First-principles data

- reaction Hacac* → acac* + H* on Al/Co-terminated CoAl(110), Hacac: acetylacetone (enol), acac: acetylacetonate: harmonic transition-state theory on RPBE//rev-vdW-DF2 log10 of the reverse reaction rate per site in s⁻¹ at unit coverages and 300 °C 2.2, log10 of the reactive sticking coefficient at 300 °C -11.0